Relaxed structures from a DFT study of Cl at the coincidence interface of Cu(111) with W(110)

They can include metastable forms and reference structures, such as a clean host or a free molecule. Learned potentials proposed many of the starting structures, and made any amorphous part.

A periodic cell (ClCu119W64), relaxed in r2SCAN with the first 36 atoms held:
184
Lattice="0 8.7579 0 -12.641 0 0 0 0.7303 21.6054" pbc="T T T"
W -0.008 2.207 18.65
W -1.585 4.397 18.65
W -0.008 6.586 18.65
W -1.585 8.776 18.65
W -6.326 2.131 18.687
W -9.49 2.154 18.694
W -3.163 2.186 18.675
W -7.908 4.32 18.687
W -4.744 4.343 18.694
W -11.07 4.376 18.675
W -9.49 6.533 18.694
W -6.326 6.51 18.687
W -3.163 6.565 18.675
W -7.908 8.699 18.687
W -4.744 8.722 18.694
W -11.07 8.755 18.675
Cu -0.149 0.766 20.852
Cu -2.719 0.875 20.915
Cu -7.755 1.314 20.92
Cu -1.443 2.955 20.852
Cu -11.514 3.065 20.915
Cu -6.479 3.503 20.92
Cu -0.149 5.145 20.852
Cu -2.719 5.254 20.915
Cu -7.755 5.693 20.92
Cu -1.443 7.334 20.852
Cu -11.514 7.444 20.915
Cu -6.479 7.882 20.92
Cu -10.264 1.044 20.977
Cu -5.219 1.21 20.967
Cu -3.969 3.233 20.977
Cu -9.015 3.4 20.967
Cu -10.264 5.423 20.977
Cu -5.219 5.589 20.967
Cu -3.969 7.612 20.977
Cu -9.015 7.779 20.967
Cu -0.157 1.703 1.343
Cu -1.43 3.891 1.34
Cu -0.157 6.082 1.341
Cu -1.429 8.27 1.34
Cu -2.704 1.735 1.374
Cu -10.244 1.8 1.415
Cu -7.734 1.887 1.431
Cu -5.246 1.853 1.436
Cu -11.522 3.929 1.378
Cu -8.983 4.047 1.436
Cu -3.982 3.983 1.41
Cu -6.493 4.075 1.43
Cu -2.705 6.114 1.373
Cu -10.245 6.18 1.418
Cu -5.247 6.233 1.435
Cu -7.735 6.266 1.429
Cu -11.523 8.306 1.377
Cu -8.983 8.425 1.439
Cu -3.983 8.364 1.413
Cu -6.494 8.453 1.431
Cu -11.532 1.045 3.429
Cu -1.42 1.023 3.406
Cu -2.688 3.228 3.426
Cu -0.155 3.219 3.403
Cu -11.534 5.426 3.43
Cu -1.419 5.402 3.403
Cu -2.687 7.606 3.424
Cu -0.158 7.595 3.406
Cu -9.001 1.093 3.495
Cu -6.486 1.101 3.503
Cu -3.957 1.064 3.458
Cu -10.266 3.26 3.467
Cu -7.745 3.296 3.5
Cu -5.225 3.278 3.491
Cu -3.958 5.437 3.451
Cu -9 5.472 3.496
Cu -6.486 5.482 3.505
Cu -10.266 7.639 3.467
Cu -7.741 7.67 3.508
Cu -5.225 7.657 3.491
Cu -10.271 0.329 5.523
Cu -5.209 0.347 5.539
Cu -2.666 0.296 5.477
Cu -0.151 0.292 5.479
Cu -11.538 2.493 5.495
Cu -3.936 2.515 5.51
Cu -1.397 2.485 5.457
Cu -6.49 2.561 5.545
Cu -10.276 4.709 5.523
Cu -5.21 4.728 5.548
Cu -2.668 4.68 5.482
Cu -0.152 4.673 5.479
Cu -11.538 6.876 5.496
Cu -3.937 6.87 5.49
Cu -1.404 6.857 5.473
Cu -7.741 0.365 5.57
Cu -9.007 2.545 5.554
Cu -7.739 4.747 5.574
Cu -9.007 6.92 5.556
Cu -6.476 6.933 5.573
Cu -2.629 1.736 7.494
Cu -5.223 1.859 7.543
Cu -1.398 3.894 7.549
Cu -2.643 6.108 7.536
Cu -3.904 8.309 7.5
Cu -0.156 1.699 7.57
Cu -10.285 1.785 7.569
Cu -7.741 1.878 7.629
Cu -11.551 3.916 7.561
Cu -9.016 4.037 7.606
Cu -3.914 3.975 7.567
Cu -6.471 4.062 7.63
Cu -0.149 6.077 7.564
Cu -10.287 6.163 7.575
Cu -5.193 6.213 7.607
Cu -7.737 6.255 7.635
Cu -11.542 8.298 7.558
Cu -1.391 8.271 7.559
Cu -9.008 8.409 7.606
Cu -6.462 8.449 7.631
Cu -11.46 0.913 9.645
Cu -2.639 3.146 9.614
Cu -10.252 3.268 9.624
Cu -11.488 5.288 9.645
Cu -3.899 5.482 9.624
Cu -2.579 7.417 9.621
Cu -10.232 7.638 9.626
Cu -5.165 7.783 9.648
Cu -1.304 0.799 9.705
Cu -9.016 1.247 9.675
Cu -6.522 1.402 9.747
Cu -0.113 2.994 9.7
Cu -7.751 3.563 9.742
Cu -5.232 3.561 9.682
Cu -1.365 5.181 9.692
Cu -9.003 5.626 9.677
Cu -6.471 5.768 9.749
Cu -0.087 7.376 9.696
Cu -7.722 7.945 9.743
Cl -3.943 1.103 9.877
W -11.045 2.187 11.914
W -9.474 4.344 11.928
W -12.623 4.401 11.921
W -3.141 4.376 11.918
W -7.902 6.511 11.95
W -4.749 6.53 11.936
W -11.052 6.566 11.915
W -1.574 6.588 11.919
W -9.48 8.724 11.927
W -3.163 8.729 11.937
W -12.622 8.781 11.926
W -7.904 2.129 11.955
W -4.734 2.181 11.958
W -1.542 2.22 11.964
W -6.32 4.321 11.953
W -6.338 8.689 11.982
W -12.64 2.191 14.164
W -9.48 2.162 14.178
W -6.321 2.154 14.189
W -3.161 2.177 14.172
W -7.902 4.341 14.188
W -4.74 4.35 14.179
W -11.059 4.368 14.168
W -1.58 4.386 14.168
W -9.479 6.543 14.178
W -6.319 6.524 14.19
W -12.638 6.569 14.164
W -3.16 6.556 14.167
W -11.058 8.748 14.167
W -7.9 8.72 14.186
W -4.737 8.728 14.181
W -1.578 8.754 14.165
W -7.903 2.149 16.448
W -11.059 2.179 16.433
W -4.742 2.162 16.444
W -1.581 2.191 16.424
W -9.482 4.353 16.442
W -3.164 4.368 16.431
W -0.001 4.38 16.423
W -7.903 6.529 16.447
W -4.74 6.542 16.443
W -11.061 6.558 16.431
W -1.582 6.57 16.424
W -9.482 8.73 16.444
W -6.323 8.718 16.449
W -3.161 8.747 16.432
W -12.639 8.76 16.422
W -6.321 4.338 16.45

A periodic cell (ClCu119W64), relaxed in r2SCAN with the first 36 atoms held:
184
Lattice="0 8.7579 0 -12.641 0 0 0 0.7303 21.6054" pbc="T T T"
W -0.008 2.207 18.65
W -1.585 4.397 18.65
W -0.008 6.586 18.65
W -1.585 8.776 18.65
W -6.326 2.131 18.687
W -9.49 2.154 18.694
W -3.163 2.186 18.675
W -7.908 4.32 18.687
W -4.744 4.343 18.694
W -11.07 4.376 18.675
W -9.49 6.533 18.694
W -6.326 6.51 18.687
W -3.163 6.565 18.675
W -7.908 8.699 18.687
W -4.744 8.722 18.694
W -11.07 8.755 18.675
Cu -0.149 0.766 20.852
Cu -2.719 0.875 20.915
Cu -7.755 1.314 20.92
Cu -1.443 2.955 20.852
Cu -11.514 3.065 20.915
Cu -6.479 3.503 20.92
Cu -0.149 5.145 20.852
Cu -2.719 5.254 20.915
Cu -7.755 5.693 20.92
Cu -1.443 7.334 20.852
Cu -11.514 7.444 20.915
Cu -6.479 7.882 20.92
Cu -10.264 1.044 20.977
Cu -5.219 1.21 20.967
Cu -3.969 3.233 20.977
Cu -9.015 3.4 20.967
Cu -10.264 5.423 20.977
Cu -5.219 5.589 20.967
Cu -3.969 7.612 20.977
Cu -9.015 7.779 20.967
Cu -0.155 1.706 1.342
Cu -1.428 3.894 1.338
Cu -0.156 6.086 1.342
Cu -1.428 8.274 1.341
Cu -2.702 1.738 1.374
Cu -10.243 1.802 1.414
Cu -7.732 1.89 1.428
Cu -5.244 1.858 1.436
Cu -11.523 3.929 1.374
Cu -3.979 3.99 1.411
Cu -8.978 4.052 1.433
Cu -6.493 4.081 1.426
Cu -2.703 6.118 1.374
Cu -10.244 6.182 1.414
Cu -5.243 6.237 1.436
Cu -7.733 6.27 1.433
Cu -11.521 8.308 1.375
Cu -8.979 8.428 1.438
Cu -3.98 8.368 1.413
Cu -6.491 8.457 1.433
Cu -11.528 1.047 3.424
Cu -1.416 1.029 3.405
Cu -2.684 3.236 3.422
Cu -0.154 3.221 3.405
Cu -11.528 5.426 3.424
Cu -1.416 5.404 3.4
Cu -2.683 7.612 3.425
Cu -0.154 7.597 3.406
Cu -8.994 1.098 3.494
Cu -6.482 1.109 3.505
Cu -3.955 1.07 3.457
Cu -10.254 3.268 3.453
Cu -7.738 3.3 3.503
Cu -5.228 3.292 3.482
Cu -3.953 5.449 3.46
Cu -8.996 5.479 3.494
Cu -6.48 5.489 3.507
Cu -10.262 7.641 3.464
Cu -7.736 7.677 3.511
Cu -5.219 7.663 3.495
Cu -10.265 0.33 5.519
Cu -2.667 0.307 5.476
Cu -0.143 0.293 5.47
Cu -5.203 0.36 5.545
Cu -11.517 2.505 5.464
Cu -3.947 2.534 5.483
Cu -1.401 2.489 5.465
Cu -10.265 4.714 5.518
Cu -2.663 4.688 5.485
Cu -0.146 4.678 5.478
Cu -11.529 6.874 5.492
Cu -3.931 6.9 5.515
Cu -1.402 6.851 5.459
Cu -7.729 0.374 5.577
Cu -8.999 2.549 5.551
Cu -6.474 2.571 5.562
Cu -5.202 4.743 5.551
Cu -7.732 4.757 5.567
Cu -8.999 6.929 5.557
Cu -6.465 6.945 5.576
Cu -0.124 1.718 7.508
Cu -2.671 1.766 7.485
Cu -11.533 3.923 7.544
Cu -2.638 6.118 7.544
Cu -1.389 8.271 7.508
Cu -10.273 1.781 7.562
Cu -7.729 1.887 7.628
Cu -5.201 1.867 7.575
Cu -1.386 3.893 7.557
Cu -9 4.038 7.601
Cu -3.911 3.991 7.554
Cu -6.461 4.084 7.631
Cu -0.144 6.086 7.569
Cu -10.274 6.161 7.572
Cu -5.179 6.237 7.609
Cu -7.724 6.266 7.63
Cu -11.54 8.297 7.565
Cu -8.998 8.414 7.606
Cu -3.904 8.369 7.561
Cu -6.45 8.455 7.641
Cu -11.395 0.911 9.637
Cu -4.028 1.144 9.57
Cu -0.059 3.069 9.645
Cu -10.204 3.217 9.618
Cu -2.717 3.202 9.597
Cu -3.942 5.467 9.625
Cu -2.681 7.437 9.614
Cu -10.211 7.614 9.625
Cu -8.95 1.211 9.672
Cu -6.47 1.354 9.739
Cu -5.194 3.446 9.675
Cu -7.719 3.531 9.73
Cu -1.388 5.213 9.685
Cu -11.425 5.251 9.658
Cu -8.965 5.6 9.666
Cu -6.436 5.736 9.738
Cu -0.045 7.291 9.713
Cu -5.155 7.828 9.69
Cu -7.708 7.896 9.73
Cl -1.483 0.756 10.133
W -4.747 2.142 11.924
W -11.054 2.18 11.918
W -9.477 4.343 11.914
W -6.324 4.32 11.947
W -12.636 4.382 11.921
W -3.165 4.354 11.91
W -4.74 6.524 11.927
W -1.587 6.537 11.948
W -11.059 6.563 11.912
W -9.476 8.723 11.929
W -3.194 8.717 11.935
W -7.899 2.139 11.955
W -1.573 2.248 11.99
W -7.9 6.51 11.952
W -12.614 8.741 11.966
W -6.324 8.697 11.952
W -6.321 2.149 14.183
W -9.482 2.163 14.175
W -3.164 2.172 14.169
W 0 2.186 14.17
W -7.903 4.338 14.184
W -4.744 4.346 14.177
W -11.06 4.367 14.166
W -1.583 4.381 14.177
W -9.48 6.537 14.175
W -6.323 6.525 14.184
W -3.167 6.548 14.174
W -12.637 6.562 14.172
W -11.052 8.742 14.178
W -7.903 8.718 14.183
W -4.746 8.725 14.178
W -1.583 8.748 14.173
W -7.903 2.149 16.446
W -11.058 2.179 16.435
W -4.746 2.161 16.445
W -1.584 2.188 16.425
W -6.322 4.339 16.447
W -9.483 4.351 16.442
W -3.164 4.365 16.433
W -0.002 4.377 16.422
W -7.904 6.529 16.447
W -4.745 6.539 16.443
W -11.061 6.555 16.432
W -1.584 6.569 16.425
W -9.481 8.731 16.442
W -6.325 8.718 16.447
W -3.166 8.746 16.433
W 0.001 8.758 16.424

A periodic cell (ClCu120W64), relaxed in r2SCAN with the first 36 atoms held:
185
Lattice="0 8.7579 0 -12.641 0 0 0 0.7303 21.6054" pbc="T T T"
W -0.008 2.207 18.65
W -1.585 4.397 18.65
W -0.008 6.586 18.65
W -1.585 8.776 18.65
W -6.326 2.131 18.687
W -9.49 2.154 18.694
W -3.163 2.186 18.675
W -7.908 4.32 18.687
W -4.744 4.343 18.694
W -11.07 4.376 18.675
W -9.49 6.533 18.694
W -6.326 6.51 18.687
W -3.163 6.565 18.675
W -7.908 8.699 18.687
W -4.744 8.722 18.694
W -11.07 8.755 18.675
Cu -0.149 0.766 20.852
Cu -2.719 0.875 20.915
Cu -7.755 1.314 20.92
Cu -1.443 2.955 20.852
Cu -11.514 3.065 20.915
Cu -6.479 3.503 20.92
Cu -0.149 5.145 20.852
Cu -2.719 5.254 20.915
Cu -7.755 5.693 20.92
Cu -1.443 7.334 20.852
Cu -11.514 7.444 20.915
Cu -6.479 7.882 20.92
Cu -10.264 1.044 20.977
Cu -5.219 1.21 20.967
Cu -3.969 3.233 20.977
Cu -9.015 3.4 20.967
Cu -10.264 5.423 20.977
Cu -5.219 5.589 20.967
Cu -3.969 7.612 20.977
Cu -9.015 7.779 20.967
Cu -0.173 1.688 1.324
Cu -1.446 3.881 1.322
Cu -0.175 6.066 1.335
Cu -1.445 8.251 1.329
Cu -2.722 1.722 1.355
Cu -10.261 1.792 1.407
Cu -5.267 1.847 1.422
Cu -7.754 1.881 1.43
Cu -11.537 3.919 1.358
Cu -8.996 4.049 1.422
Cu -4.007 3.982 1.39
Cu -6.521 4.078 1.409
Cu -2.72 6.099 1.366
Cu -10.265 6.176 1.413
Cu -5.264 6.232 1.428
Cu -7.755 6.27 1.419
Cu -11.542 8.293 1.368
Cu -9.004 8.422 1.44
Cu -3.997 8.353 1.403
Cu -6.51 8.451 1.43
Cu -11.569 1.021 3.401
Cu -3.989 1.043 3.428
Cu -1.456 0.994 3.369
Cu -2.728 3.216 3.375
Cu -0.189 3.199 3.361
Cu -10.278 3.262 3.422
Cu -5.284 3.283 3.438
Cu -11.564 5.403 3.413
Cu -3.995 5.427 3.44
Cu -1.455 5.378 3.4
Cu -2.716 7.572 3.41
Cu -0.195 7.558 3.392
Cu -9.038 1.085 3.496
Cu -6.513 1.094 3.503
Cu -7.776 3.293 3.485
Cu -9.03 5.478 3.473
Cu -6.524 5.487 3.478
Cu -10.307 7.63 3.466
Cu -5.249 7.649 3.489
Cu -7.774 7.671 3.498
Cu -2.712 0.224 5.437
Cu -0.216 0.218 5.427
Cu -11.528 2.511 5.384
Cu -4.054 2.532 5.391
Cu -1.467 2.453 5.386
Cu -0.188 4.641 5.449
Cu -10.335 0.318 5.525
Cu -5.239 0.333 5.545
Cu -9.038 2.541 5.534
Cu -6.541 2.549 5.542
Cu -2.742 4.65 5.454
Cu -10.3 4.71 5.492
Cu -5.279 4.726 5.507
Cu -7.789 4.754 5.533
Cu -11.587 6.838 5.491
Cu -1.463 6.804 5.498
Cu -9.056 6.923 5.542
Cu -3.986 6.852 5.509
Cu -7.787 0.359 5.563
Cu -6.52 6.931 5.552
Cu -2.952 1.714 7.275
Cu -0.015 1.702 7.278
Cu -1.474 3.935 7.439
Cu -11.561 3.923 7.523
Cu -4.04 3.939 7.527
Cu -10.287 1.77 7.569
Cu -5.322 1.79 7.586
Cu -7.805 1.857 7.617
Cu -9.051 4.033 7.57
Cu -6.557 4.049 7.578
Cu -2.747 6.034 7.587
Cu -0.206 6.029 7.59
Cu -10.328 6.149 7.566
Cu -7.803 6.245 7.608
Cu -5.277 6.171 7.585
Cu -11.605 8.245 7.564
Cu -1.477 8.164 7.617
Cu -3.997 8.26 7.573
Cu -9.068 8.393 7.596
Cu -6.543 8.406 7.606
Cl -1.492 1.866 8.918
Cu -10.183 3.227 9.602
Cu -5.448 3.263 9.611
Cu -10.265 7.607 9.629
Cu -5.371 7.66 9.644
Cu -11.506 0.856 9.663
Cu -4.12 0.893 9.65
Cu -9.044 1.175 9.684
Cu -6.587 1.204 9.705
Cu -7.815 3.469 9.716
Cu -1.506 5.111 9.718
Cu -11.444 5.24 9.662
Cu -4.195 5.257 9.655
Cu -9.035 5.585 9.678
Cu -6.595 5.62 9.698
Cu -2.986 7.21 9.72
Cu -0.04 7.208 9.74
Cu -7.818 7.838 9.729
Cu -12.53 3.112 9.771
Cu -3.103 3.124 9.763
Cu -1.534 8.899 10.176
W -11.027 2.172 11.912
W -4.718 2.161 11.91
W -9.449 4.333 11.937
W -6.298 4.325 11.944
W -11.004 6.544 11.94
W -4.743 6.534 11.942
W -1.553 6.619 11.934
W -9.448 8.713 11.949
W -7.875 2.132 11.953
W -1.55 2.209 11.951
W -12.626 4.419 11.96
W -3.121 4.411 11.958
W -7.876 6.506 11.958
W -6.304 8.704 11.96
W -3.223 8.741 12.02
W -12.524 8.75 12.027
W -12.628 2.192 14.169
W -9.464 2.165 14.186
W -6.307 2.158 14.187
W -3.145 2.187 14.169
W -7.886 4.34 14.189
W -11.045 4.365 14.177
W -4.727 4.357 14.181
W -1.566 4.39 14.177
W -9.461 6.537 14.192
W -6.31 6.53 14.194
W -12.624 6.567 14.191
W -3.15 6.56 14.193
W -11.032 8.749 14.203
W -7.887 8.721 14.193
W -4.739 8.739 14.204
W -1.567 8.756 14.19
W -11.051 2.182 16.438
W -4.735 2.168 16.447
W -1.575 2.195 16.426
W -6.313 4.341 16.449
W -12.632 4.378 16.43
W -9.473 4.352 16.447
W -3.157 4.368 16.439
W -4.735 6.542 16.449
W -11.052 6.556 16.439
W -1.576 6.57 16.432
W -12.633 8.762 16.433
W -3.156 8.752 16.442
W -7.893 2.152 16.452
W -7.894 6.53 16.454
W -9.471 8.732 16.451
W -6.315 8.722 16.454

A slab (ClCu120W64), relaxed in r2SCAN with the first 36 atoms held:
185
Lattice="0 8.7579 0 -12.641 0 0 0 0 32.29" pbc="T T F"
W -1.585 0.018 13.183
W -6.325 2.131 13.22
W -9.49 2.154 13.227
W -3.163 2.186 13.208
W -0.008 2.207 13.183
W -7.908 4.32 13.22
W -4.744 4.343 13.227
W -11.07 4.376 13.208
W -1.585 4.397 13.183
W -9.49 6.533 13.227
W -6.325 6.51 13.22
W -3.163 6.565 13.208
W -0.008 6.586 13.183
W -7.908 8.699 13.22
W -4.744 8.722 13.227
W -11.07 8.755 13.208
Cu -0.149 0.766 15.385
Cu -2.719 0.875 15.448
Cu -1.443 2.955 15.385
Cu -11.514 3.065 15.448
Cu -0.149 5.145 15.385
Cu -2.719 5.254 15.448
Cu -1.443 7.334 15.385
Cu -11.514 7.444 15.448
Cu -10.264 1.044 15.509
Cu -5.218 1.21 15.499
Cu -7.754 1.314 15.452
Cu -3.969 3.233 15.509
Cu -9.015 3.4 15.499
Cu -6.479 3.503 15.452
Cu -10.264 5.423 15.509
Cu -5.218 5.589 15.499
Cu -7.754 5.693 15.452
Cu -3.969 7.612 15.509
Cu -9.015 7.779 15.499
Cu -6.479 7.882 15.452
Cl -0.006 2.846 4.533
W -11.049 2.148 6.46
W -1.605 2.148 6.457
W -7.909 2.166 6.512
W -4.746 2.168 6.51
W -9.47 4.362 6.515
W -6.327 4.362 6.508
W -3.184 4.367 6.511
W -0.005 4.414 6.459
W -11.051 6.54 6.5
W -7.904 6.55 6.506
W -1.601 6.541 6.496
W -4.753 6.553 6.503
W -9.487 8.742 6.505
W -6.328 8.732 6.509
W -3.166 8.745 6.502
W -0.004 8.688 6.502
W -9.477 2.163 8.706
W -6.327 2.167 8.704
W -3.177 2.167 8.7
W -0.006 2.178 8.665
W -11.068 4.356 8.678
W -7.906 4.357 8.702
W -4.748 4.36 8.698
W -1.586 4.359 8.674
W -9.486 6.549 8.705
W -6.327 6.546 8.705
W -3.167 6.553 8.699
W -0.006 6.554 8.69
W -11.064 8.747 8.689
W -7.905 8.733 8.704
W -4.749 8.735 8.703
W -1.589 8.749 8.684
W -0.005 -0.001 10.948
W -1.586 2.186 10.946
W -0.005 4.372 10.945
W -1.585 6.564 10.948
W -11.066 2.178 10.956
W -7.907 2.156 10.974
W -4.747 2.166 10.971
W -6.327 4.345 10.976
W -9.487 4.354 10.972
W -3.168 4.367 10.963
W -7.908 6.534 10.975
W -4.747 6.543 10.972
W -11.067 6.555 10.957
W -9.487 8.733 10.972
W -6.327 8.725 10.975
W -3.167 8.745 10.963
Cu -11.528 0.283 17.525
Cu -1.431 0.25 17.494
Cu -0.16 2.44 17.494
Cu -2.704 2.471 17.525
Cu -1.431 4.629 17.494
Cu -11.528 4.662 17.525
Cu -0.16 6.819 17.494
Cu -2.705 6.85 17.525
Cu -3.982 0.341 17.56
Cu -8.986 0.397 17.577
Cu -6.494 0.425 17.568
Cu -10.25 2.532 17.559
Cu -7.737 2.615 17.568
Cu -5.245 2.585 17.577
Cu -3.981 4.72 17.56
Cu -8.986 4.776 17.577
Cu -6.494 4.804 17.568
Cu -10.25 6.911 17.559
Cu -7.737 6.994 17.568
Cu -5.245 6.964 17.578
Cu -11.535 1.779 19.586
Cu -9.001 1.819 19.637
Cu -6.488 1.825 19.643
Cu -3.963 1.799 19.613
Cu -1.427 1.764 19.569
Cu -10.267 3.99 19.614
Cu -7.742 4.015 19.643
Cu -5.229 4.006 19.635
Cu -2.695 3.967 19.585
Cu -0.162 3.954 19.569
Cu -1.427 6.143 19.569
Cu -11.535 6.158 19.586
Cu -9.002 6.197 19.637
Cu -6.488 6.204 19.643
Cu -3.963 6.178 19.613
Cu -2.695 8.346 19.585
Cu -0.162 8.333 19.57
Cu -10.267 8.369 19.615
Cu -7.742 8.394 19.643
Cu -5.229 8.386 19.636
Cu -0.163 1.049 21.643
Cu -1.426 3.238 21.642
Cu -0.163 5.428 21.643
Cu -1.426 7.617 21.642
Cu -10.275 1.068 21.678
Cu -7.747 1.079 21.706
Cu -5.22 1.075 21.693
Cu -2.69 1.056 21.654
Cu -11.54 3.246 21.657
Cu -9.011 3.266 21.696
Cu -6.484 3.268 21.705
Cu -3.955 3.256 21.674
Cu -10.275 5.447 21.678
Cu -2.69 5.435 21.654
Cu -7.747 5.458 21.706
Cu -5.22 5.454 21.693
Cu -11.54 7.625 21.657
Cu -9.011 7.645 21.696
Cu -6.484 7.647 21.705
Cu -3.955 7.635 21.674
Cu -11.54 0.322 23.717
Cu -9.012 0.333 23.75
Cu -3.952 0.327 23.731
Cu -1.424 0.317 23.704
Cu -10.276 2.518 23.734
Cu -5.216 2.522 23.748
Cu -2.687 2.51 23.715
Cu -0.162 2.507 23.706
Cu -11.54 4.701 23.717
Cu -9.012 4.712 23.75
Cu -3.952 4.706 23.731
Cu -1.424 4.696 23.704
Cu -10.276 6.897 23.734
Cu -5.216 6.901 23.748
Cu -2.687 6.889 23.715
Cu -0.162 6.886 23.706
Cu -6.482 0.335 23.757
Cu -7.747 2.525 23.758
Cu -6.482 4.714 23.757
Cu -7.747 6.904 23.758
Cu -11.54 1.78 25.763
Cu -9.012 1.788 25.79
Cu -6.477 1.79 25.795
Cu -3.944 1.784 25.773
Cu -1.421 1.777 25.752
Cu -10.277 3.974 25.777
Cu -7.745 3.98 25.796
Cu -5.21 3.977 25.787
Cu -2.682 3.969 25.759
Cu -0.16 3.966 25.753
Cu -11.54 6.159 25.763
Cu -9.012 6.167 25.79
Cu -6.477 6.169 25.795
Cu -3.944 6.162 25.773
Cu -1.421 6.156 25.752
Cu -2.682 8.348 25.76
Cu -0.16 8.345 25.753
Cu -10.277 8.353 25.777
Cu -7.745 8.359 25.796
Cu -5.21 8.356 25.787

A slab (ClCu120W64), relaxed in r2SCAN with the first 36 atoms held:
185
Lattice="0 8.7579 0 -12.641 0 0 0 0 32.29" pbc="T T F"
W -1.585 0.018 13.183
W -6.325 2.131 13.22
W -9.49 2.154 13.227
W -3.163 2.186 13.208
W -0.008 2.207 13.183
W -7.908 4.32 13.22
W -4.744 4.343 13.227
W -11.07 4.376 13.208
W -1.585 4.397 13.183
W -9.49 6.533 13.227
W -6.325 6.51 13.22
W -3.163 6.565 13.208
W -0.008 6.586 13.183
W -7.908 8.699 13.22
W -4.744 8.722 13.227
W -11.07 8.755 13.208
Cu -0.149 0.766 15.385
Cu -2.719 0.875 15.448
Cu -1.443 2.955 15.385
Cu -11.514 3.065 15.448
Cu -0.149 5.145 15.385
Cu -2.719 5.254 15.448
Cu -1.443 7.334 15.385
Cu -11.514 7.444 15.448
Cu -10.264 1.044 15.509
Cu -5.218 1.21 15.499
Cu -7.754 1.314 15.452
Cu -3.969 3.233 15.509
Cu -9.015 3.4 15.499
Cu -6.479 3.503 15.452
Cu -10.264 5.423 15.509
Cu -5.218 5.589 15.499
Cu -7.754 5.693 15.452
Cu -3.969 7.612 15.509
Cu -9.015 7.779 15.499
Cu -6.479 7.882 15.452
Cl -7.904 3.683 4.538
W -7.909 2.118 6.469
W -11.082 2.169 6.511
W -4.735 2.165 6.515
W -1.59 2.169 6.498
W -9.502 4.383 6.464
W -6.313 4.383 6.467
W -3.174 4.363 6.507
W -0.004 4.365 6.502
W -11.064 6.548 6.501
W -4.753 6.545 6.506
W -7.909 6.601 6.51
W -1.589 6.557 6.499
W -9.5 8.75 6.504
W -6.316 8.748 6.506
W -3.167 8.736 6.5
W -0.01 8.739 6.497
W -9.485 2.176 8.684
W -6.33 2.172 8.687
W -3.169 2.172 8.693
W -0.007 2.175 8.688
W -11.076 4.369 8.7
W -7.907 4.354 8.678
W -4.74 4.364 8.706
W -1.589 4.365 8.69
W -9.489 6.543 8.695
W -6.326 6.54 8.697
W -3.168 6.554 8.697
W -0.008 6.557 8.691
W -11.066 8.741 8.699
W -7.908 8.735 8.704
W -4.75 8.736 8.706
W -1.589 8.744 8.691
W -11.065 2.177 10.963
W -7.907 2.159 10.967
W -4.749 2.164 10.972
W -1.588 2.185 10.954
W -6.329 4.344 10.968
W -9.486 4.354 10.965
W -3.17 4.365 10.962
W -0.005 4.374 10.953
W -7.908 6.531 10.969
W -4.75 6.544 10.972
W -11.064 6.557 10.963
W -1.588 6.564 10.954
W -9.484 8.734 10.967
W -6.33 8.725 10.97
W -3.17 8.746 10.963
W -0.005 8.754 10.953
Cu -1.431 0.25 17.494
Cu -11.527 0.283 17.524
Cu -0.16 2.44 17.494
Cu -2.704 2.471 17.525
Cu -1.431 4.629 17.494
Cu -11.527 4.662 17.524
Cu -0.16 6.819 17.494
Cu -2.704 6.85 17.525
Cu -3.982 0.34 17.56
Cu -8.986 0.397 17.577
Cu -6.494 0.425 17.568
Cu -10.25 2.532 17.559
Cu -7.737 2.615 17.568
Cu -5.245 2.585 17.577
Cu -3.982 4.719 17.56
Cu -8.986 4.775 17.577
Cu -6.494 4.804 17.568
Cu -10.25 6.91 17.559
Cu -7.737 6.994 17.568
Cu -5.245 6.963 17.577
Cu -11.535 1.779 19.586
Cu -9.001 1.818 19.636
Cu -6.488 1.825 19.643
Cu -3.963 1.798 19.612
Cu -1.427 1.763 19.568
Cu -10.267 3.99 19.614
Cu -7.742 4.015 19.643
Cu -5.229 4.006 19.635
Cu -2.695 3.967 19.585
Cu -0.162 3.953 19.569
Cu -1.427 6.142 19.569
Cu -11.535 6.158 19.586
Cu -9.001 6.197 19.636
Cu -6.488 6.204 19.643
Cu -3.963 6.177 19.613
Cu -2.695 8.346 19.585
Cu -0.162 8.332 19.569
Cu -10.267 8.369 19.614
Cu -7.742 8.394 19.643
Cu -5.229 8.385 19.635
Cu -0.163 1.049 21.643
Cu -1.427 3.238 21.642
Cu -0.163 5.428 21.643
Cu -1.427 7.617 21.642
Cu -10.276 1.068 21.677
Cu -7.747 1.079 21.705
Cu -5.22 1.075 21.693
Cu -2.691 1.055 21.654
Cu -11.54 3.246 21.657
Cu -9.011 3.266 21.696
Cu -6.484 3.268 21.704
Cu -3.955 3.255 21.674
Cu -10.276 5.447 21.677
Cu -2.691 5.434 21.654
Cu -7.747 5.458 21.706
Cu -5.22 5.454 21.693
Cu -11.54 7.625 21.657
Cu -9.011 7.645 21.696
Cu -6.484 7.647 21.705
Cu -3.955 7.634 21.674
Cu -11.54 0.321 23.717
Cu -9.012 0.333 23.749
Cu -3.952 0.326 23.731
Cu -1.425 0.316 23.704
Cu -10.276 2.517 23.734
Cu -5.217 2.521 23.747
Cu -2.688 2.51 23.714
Cu -0.162 2.506 23.705
Cu -11.54 4.7 23.717
Cu -9.012 4.712 23.749
Cu -3.952 4.705 23.731
Cu -1.424 4.695 23.704
Cu -10.276 6.896 23.734
Cu -5.217 6.9 23.747
Cu -2.688 6.889 23.714
Cu -0.162 6.885 23.705
Cu -6.482 0.334 23.757
Cu -7.747 2.524 23.758
Cu -6.482 4.713 23.757
Cu -7.747 6.903 23.758
Cu -11.54 1.779 25.762
Cu -9.012 1.788 25.789
Cu -6.477 1.789 25.794
Cu -3.945 1.783 25.772
Cu -1.421 1.776 25.751
Cu -10.277 3.973 25.776
Cu -7.745 3.979 25.795
Cu -5.21 3.977 25.786
Cu -2.682 3.968 25.759
Cu -0.16 3.966 25.752
Cu -11.54 6.158 25.762
Cu -9.012 6.167 25.789
Cu -6.477 6.168 25.794
Cu -3.945 6.162 25.773
Cu -1.421 6.155 25.751
Cu -2.682 8.347 25.759
Cu -0.16 8.345 25.752
Cu -10.278 8.352 25.776
Cu -7.745 8.358 25.795
Cu -5.21 8.356 25.786
